YFe2GeP (I4mm), (100) surface, 5.8 Å film by SOGGA (remark: doubtful) -> net spin moment 0.01 Bohr magnetons per atom
double perovskite ReFeCa2O6(0 1 0) slab, 8.3 Å thick film by DFT-HSE06 (remark: doubtful) -> maximum local spin moment 3.986 Bohr magnetons
IrSrSi (P4/nmm, No. 129), neutral vacancy on the Sr sublattice (V(Sr)), 24-site supercell by DFT-r2SCAN -> mean radial shift ⟨Δr⟩ of the defect's first neighbours (negative if inward) -0.004 Å, maximum host-atom displacement 0.035 Å
ordered MoS1.25Te0.75 (Pm, No. 6), Sb atom occupying a Te lattice site (Sb(Te)) (site 1 of 3), 1 out of 6 by HSE06+D3(BJ) (remark: doubtful: a hybrid seldom loses a moment, so this one has probably kept a false state from its start) -> theoretical widest DOS gap near the Fermi level E_F 0.887 eV, theoretical E_gap (HOMO-LUMO) 0.000 eV, net spin magnetic moment per cell 0.000 Bohr magnetons, maximum local spin moment 0.003 Bohr magnetons
NiPtY2C (P4/mmm, No. 123), neutral vacancy on the Pt sublattice (V(Pt)), 30-site supercell by DFT-r2SCAN -> mean radial shift ⟨Δr⟩ of the defect's first neighbours (negative if inward) 0.041 Å, maximum host-atom displacement 0.043 Å
Bi3Sc8AsTe4 (R-3m, No. 166), P atom occupying a Te lattice site (P(Te)) (site 1 of 2), 1 out of 8 by OFR2 -> electronic DOS in a window of about ±0.4 eV centered on the Fermi energy 0.534 states/eV per atom
cubic double perovskite MoYBa2O6(1 1 0) slab, 8.8 Å thick film by DFT-PBEsol -> surface energy 1.26 J/m^2
Cd2Zn2Fr4SbAs3 (Imm2, No. 44) by DFT-r2SCAN -> volume per atom 36.0 Å³ per atom